| crystal | symmetry | theory | result |
|---|---|---|---|
| orthorhombic NiSbF | Pmn2$_{1}$, No. 31 | r2SCAN meta-GGA | Ni 3d PDOS per atom integrated over occupied states 8.6; occupied Ni 3d band centre relative to E$_{F}$ -2.30 eV; Sb 5s PDOS per atom integrated over occupied states 1.8; occupied Sb 5s band centre relative to E$_{F}$ -9.51 eV; Sb 5p PDOS per atom integrated over occupied states 3.3; occupied Sb 5p band centre relative to E$_{F}$ -3.41 eV |
| hexagonal AlInHf$_{4}$N$_{2}$ | P-6m2, No. 187 | r2SCAN meta-GGA | Al 3p PDOS per atom integrated over occupied states 2.2; occupied Al 3p band centre relative to E$_{F}$ -2.84 eV; N 2p PDOS per atom integrated over occupied states 4.0; occupied N 2p band centre relative to E$_{F}$ -5.90 eV |
| hexagonal Ga$_{2}$ZnHf$_{6}$ | P-62m, No. 189 | r2SCAN meta-GGA | Hf 5d PDOS per atom integrated over occupied states 3.1; occupied Hf 5d band centre relative to E$_{F}$ -1.54 eV; Zn 3d PDOS per atom integrated over occupied states 9.9; occupied Zn 3d band centre relative to E$_{F}$ -7.45 eV; Ga 4s PDOS per atom integrated over occupied states 1.1; occupied Ga 4s band centre relative to E$_{F}$ -6.65 eV |
| tetragonal Al$_{2}$GaAgLi$_{4}$ | P-4m2, No. 115 | r2SCAN meta-GGA | Al 3p PDOS per atom integrated over occupied states 2.7; occupied Al 3p band centre relative to E$_{F}$ -2.43 eV |
| triclinic MgFe$_{2}$P$_{2}$O$_{8}$ | P1, No. 1 | r²SCAN+U | Fe 3d PDOS per atom integrated over occupied states 6.2; occupied Fe 3d band centre relative to the VBM -3.58 eV; P 3p PDOS per atom integrated over occupied states 1.0; occupied P 3p band centre relative to the VBM -7.07 eV; O 2p PDOS per atom integrated over occupied states 5.1; occupied O 2p band centre relative to the VBM -4.80 eV |
| tetragonal GaPdRuHf | I-4m2, No. 119 | r2SCAN meta-GGA | Hf 5d PDOS per atom integrated over occupied states 2.9; occupied Hf 5d band centre relative to E$_{F}$ -3.12 eV; Ru 4d PDOS per atom integrated over occupied states 7.5; occupied Ru 4d band centre relative to E$_{F}$ -2.26 eV; Pd 4d PDOS per atom integrated over occupied states 9.1; occupied Pd 4d band centre relative to E$_{F}$ -4.20 eV |
| monoclinic UMg$_{2}$Tl$_{3}$S$_{6}$ | C2/m, No. 12 | r2SCAN meta-GGA | Tl 6s PDOS per atom integrated over occupied states 1.8; occupied Tl 6s band centre relative to the VBM -4.21 eV; Tl 6p PDOS per atom integrated over occupied states 0.9; U 6d PDOS per atom integrated over occupied states 2.7; U 5f PDOS per atom integrated over occupied states 2.8; occupied U 5f band centre relative to the VBM -0.80 eV |
| LaAg5F8 | I-4m2 | r2SCAN meta-GGA | Ag 4d PDOS per atom integrated over occupied states 9.9; occupied Ag 4d band centre relative to the VBM -1.31 eV; La 5d PDOS per atom integrated over occupied states 0.9; occupied La 5d band centre relative to the VBM -4.32 eV; La 4f PDOS per atom integrated over occupied states 0.2; occupied La 4f band centre relative to the VBM -3.51 eV |
| orthorhombic AgRhMg$_{4}$La$_{2}$ | Amm2, No. 38 | r2SCAN meta-GGA | Ag 4d PDOS per atom integrated over occupied states 9.8; occupied Ag 4d band centre relative to E$_{F}$ -5.51 eV |
| MgPt7Ge2 | I4/mmm | r2SCAN meta-GGA | Pt 5d PDOS per atom integrated over occupied states 9.1; occupied Pt 5d band centre relative to E$_{F}$ -3.38 eV; Ge 4s PDOS per atom integrated over occupied states 1.4; occupied Ge 4s band centre relative to E$_{F}$ -10.21 eV; Ge 4p PDOS per atom integrated over occupied states 2.8; occupied Ge 4p band centre relative to E$_{F}$ -5.16 eV |
| tetragonal Al$_{4}$RhCaSi$_{2}$ | P4/mmm, No. 123 | r2SCAN meta-GGA | Rh 4d PDOS per atom integrated over occupied states 8.6; occupied Rh 4d band centre relative to E$_{F}$ -3.53 eV; Al 3p PDOS per atom integrated over occupied states 2.1; occupied Al 3p band centre relative to E$_{F}$ -4.25 eV; Si 3p PDOS per atom integrated over occupied states 3.3; occupied Si 3p band centre relative to E$_{F}$ -3.83 eV |
| Y2In3NpTe6 | C2/m | r²SCAN+rVV10 | Y 4d PDOS per atom integrated over occupied states 1.9; In 5s PDOS per atom integrated over occupied states 1.9; occupied In 5s band centre relative to the VBM -4.19 eV; In 5p PDOS per atom integrated over occupied states 1.1; Np 6d PDOS per atom integrated over occupied states 2.0; Np 5f PDOS per atom integrated over occupied states 4.2 |
| tetragonal Ga$_{2}$Cu$_{5}$Mg | P4/mmm, No. 123 | r2SCAN meta-GGA | Cu 3d PDOS per atom integrated over occupied states 9.8; occupied Cu 3d band centre relative to E$_{F}$ -3.46 eV; Ga 4s PDOS per atom integrated over occupied states 1.4; occupied Ga 4s band centre relative to E$_{F}$ -7.23 eV; Ga 4p PDOS per atom integrated over occupied states 3.1; occupied Ga 4p band centre relative to E$_{F}$ -3.69 eV |
| SrRhO3 | Cmcm | r2SCAN meta-GGA | Rh 4d PDOS per atom integrated over occupied states 7.0; occupied Rh 4d band centre relative to E$_{F}$ -3.42 eV; O 2p PDOS per atom integrated over occupied states 5.0; occupied O 2p band centre relative to E$_{F}$ -3.54 eV |
| monoclinic La2PtZnIn | P21/m, No. 11 | r2SCAN meta-GGA | Zn 3d PDOS per atom integrated over occupied states 9.9; occupied Zn 3d band centre relative to E$_{F}$ -7.26 eV; In 5s PDOS per atom integrated over occupied states 1.3; occupied In 5s band centre relative to E$_{F}$ -5.41 eV; In 5p PDOS per atom integrated over occupied states 2.6; occupied In 5p band centre relative to E$_{F}$ -1.50 eV |
| LiPbBiF8 | I-4 | r2SCAN meta-GGA | Bi 6p PDOS per atom integrated over occupied states 0.9; occupied Bi 6p band centre relative to the VBM -3.79 eV; F 2p PDOS per atom integrated over occupied states 5.6; occupied F 2p band centre relative to the VBM -2.35 eV |
| monoclinic C$_{8}$H$_{6}$Cl$_{2}$HgN$_{4}$ | P2/c, No. 13 | r²SCAN+rVV10 | H 1s PDOS per atom integrated over occupied states 0.7; occupied H 1s band centre relative to the VBM -6.15 eV; Cl 3p PDOS per atom integrated over occupied states 5.6; occupied Cl 3p band centre relative to the VBM -1.46 eV |
| tetragonal Ga$_{2}$PdRuLi$_{4}$ | P-4m2, No. 115 | r2SCAN meta-GGA | Ga 4p PDOS per atom integrated over occupied states 2.5; occupied Ga 4p band centre relative to E$_{F}$ -2.53 eV |
| orthorhombic ordered InSe$_{0.25}$S$_{0.75}$ | Pmn2$_{1}$, No. 31 | r²SCAN+rVV10 | In 5s PDOS per atom integrated over occupied states 1.3; occupied In 5s band centre relative to the VBM -3.88 eV; In 5p PDOS per atom integrated over occupied states 1.3; Se 4p PDOS per atom integrated over occupied states 4.5; occupied Se 4p band centre relative to the VBM -2.66 eV; S 3p PDOS per atom integrated over occupied states 4.7 |
| cubic Ru$_{2}$Ho$_{2}$O$_{7}$ | Fd-3m, No. 227 | r2SCAN meta-GGA | Ho 5d PDOS per atom integrated over occupied states 1.1; occupied Ho 5d band centre relative to the VBM -4.75 eV; Ru 4d PDOS per atom integrated over occupied states 5.8; occupied Ru 4d band centre relative to the VBM -3.62 eV; O 2p PDOS per atom integrated over occupied states 4.9; occupied O 2p band centre relative to the VBM -4.32 eV |
| orthorhombic V$_{4}$C$_{2}$As | Pnma, No. 62 | r2SCAN meta-GGA | As 4p PDOS per atom integrated over occupied states 3.7; occupied As 4p band centre relative to E$_{F}$ -4.76 eV |
| monoclinic Fe$_{2}$Cs$_{2}$Br$_{7}$ | Cm, No. 8 | r²SCAN+U+rVV10 | Cs 5p PDOS per atom integrated over occupied states 6.0; occupied Cs 5p band centre relative to the VBM -7.01 eV; Fe 3d PDOS per atom integrated over occupied states 6.1; occupied Fe 3d band centre relative to the VBM -4.67 eV; Br 4p PDOS per atom integrated over occupied states 5.6; occupied Br 4p band centre relative to the VBM -1.75 eV |
| monoclinic Mn$_{4}$La$_{3}$CaO$_{10}$ | Pc, No. 7 | r²SCAN+U | La 5d PDOS per atom integrated over occupied states 1.2; occupied La 5d band centre relative to the VBM -4.42 eV; La 4f PDOS per atom integrated over occupied states 0.2; occupied La 4f band centre relative to the VBM -3.42 eV; Mn 3d PDOS per atom integrated over occupied states 5.1; occupied Mn 3d band centre relative to the VBM -3.56 eV |
| cubic In$_{2}$Ti$_{6}$O | Fm-3m, No. 225 | r2SCAN meta-GGA | O 2p PDOS per atom integrated over occupied states 5.0; occupied O 2p band centre relative to the VBM -6.83 eV |
| monoclinic Pu$_{2}$LaTl$_{3}$Se$_{6}$ | C2/m, No. 12 | r²SCAN+rVV10 | Pu 6d PDOS per atom integrated over occupied states 2.0; Pu 5f PDOS per atom integrated over occupied states 5.3; occupied Pu 5f band centre relative to the VBM -0.62 eV; Se 4p PDOS per atom integrated over occupied states 4.5; occupied Se 4p band centre relative to the VBM -2.39 eV |
| orthorhombic Pt$_{2}$Ir$_{2}$La$_{3}$Si$_{4}$ | Immm, No. 71 | r2SCAN meta-GGA | La 5d PDOS per atom integrated over occupied states 2.1; occupied La 5d band centre relative to E$_{F}$ -2.92 eV; La 4f PDOS per atom integrated over occupied states 0.2; occupied La 4f band centre relative to E$_{F}$ -2.17 eV; Ir 5d PDOS per atom integrated over occupied states 8.0; occupied Ir 5d band centre relative to E$_{F}$ -3.59 eV |
| rhombohedral Ge$_{2}$VSe$_{4}$ | R-3m, No. 166 | r²SCAN+rVV10 | Ge 4s PDOS per atom integrated over occupied states 1.8; occupied Ge 4s band centre relative to E$_{F}$ -7.09 eV; Ge 4p PDOS per atom integrated over occupied states 2.1; V 3d PDOS per atom integrated over occupied states 3.7; occupied V 3d band centre relative to E$_{F}$ -1.70 eV; Se 4p PDOS per atom integrated over occupied states 4.4 |
| tetragonal Al$_{5}$Co$_{4}$Ti | P4/mmm, No. 123 | r2SCAN meta-GGA | Ti 3d PDOS per atom integrated over occupied states 3.0; occupied Ti 3d band centre relative to E$_{F}$ -1.32 eV; Co 3d PDOS per atom integrated over occupied states 8.1; occupied Co 3d band centre relative to E$_{F}$ -1.92 eV; Al 3p PDOS per atom integrated over occupied states 2.3; occupied Al 3p band centre relative to E$_{F}$ -4.06 eV |
| rhombohedral Al$_{4}$PtThGe$_{2}$ | R-3m, No. 166 | r2SCAN meta-GGA | Th 6d PDOS per atom integrated over occupied states 2.7; occupied Th 6d band centre relative to E$_{F}$ -3.10 eV; Th 5f PDOS per atom integrated over occupied states 0.5; occupied Th 5f band centre relative to E$_{F}$ -1.94 eV; Pt 5d PDOS per atom integrated over occupied states 9.0; occupied Pt 5d band centre relative to E$_{F}$ -4.89 eV |
| Y2Rh2CuSi3 | Amm2 | r2SCAN meta-GGA | Si 3p PDOS per atom integrated over occupied states 3.0; occupied Si 3p band centre relative to E$_{F}$ -3.51 eV |
| monoclinic Ga$_{5}$Zn$_{2}$Ag$_{12}$ | C2/m, No. 12 | r2SCAN meta-GGA | Ga 4p PDOS per atom integrated over occupied states 2.5; occupied Ga 4p band centre relative to E$_{F}$ -3.54 eV |
| tetragonal CuSrAs$_{2}$ | P4/nmm, No. 129 | r2SCAN meta-GGA | Cu 3d PDOS per atom integrated over occupied states 9.7; occupied Cu 3d band centre relative to E$_{F}$ -2.92 eV; As 4s PDOS per atom integrated over occupied states 1.8; occupied As 4s band centre relative to E$_{F}$ -10.60 eV; As 4p PDOS per atom integrated over occupied states 4.1; occupied As 4p band centre relative to E$_{F}$ -2.61 eV |